Simulation summary

| Compound | Symmetry | Case | measured | Theory | Remark | Result |
|---|---|---|---|---|---|---|
| LiAg₃C₂O₆ | P1 | - | - | DFT-PBE | doubtful: it includes the strain energy of another functional's geometry | ΔE_mix vs. P21/m Ag₂CO₃ and P21/m Li₂CO₃ 19.23 meV per atom |
| (1 0 0)-oriented ZrTi₅N₆ surface | C2/m | 6.4 Å thick film | - | DFT-PBEsol | - | γ_surf 1.70 J/m2 |
| C15 LaPt₂ | - | - | - | DFT-PBEsol | - | enthalpy of formation -1.05 eV/atom |
| 1T-hafnium disulfide | - | two-dimensional (2D) nanosheet, 1 monolayer | - | HSE06@PBE | - | conduction band minimum below the vacuum level 4.76 eV |
| (1 0 0)-oriented alpha-cristobalite silica surface | - | 10.2 Å thick film | SiO2 (phase not stated): electron affinity 0.9 eV | PBE+D3 | - | conduction band minimum below the vacuum level 4.95 eV |
| orthorhombic PtSi | Pnma | (001) surface, 15.0 Å film | - | DFT-PBE | - | N(E) within ~0.2 eV of EF 0.360 states/eV per atom |
| TiTaNb₂N₄ | P3m1 | - | - | r2SCAN+SOC | - | N(E) within ~0.4 eV of EF 0.292 states/eV per atom |
| InAl₂N₃ | - | thin (112̄0)-oriented layer, about 10 Å thick, orientation given in the ordered crystal's axes, with scandium in place of the outermost indium | - | DFT-PBE | - | average nearest-neighbor distance ⟨dNN⟩ 1.907 angstrom; distance between the outermost atomic planes 8.574 angstrom; nearest-neighbour distance from a substitution site to the rest of the slab 1.991 angstrom |